DFT results

We ran r2SCAN+rVV10 on the Fm-3m Al(111)/I41/a CaWO4(101) interface (remark: this method failed a lab check: work of separation) and found that its work of separation is 0.605 J/m².